Calculated properties

Q: What does PET-OMat-S (machine-learned potential) give for RuCo2Ni [Cm] (remark: without LO-TO splitting)?
A: The highest optical phonon frequency at Γ is 255 cm-1.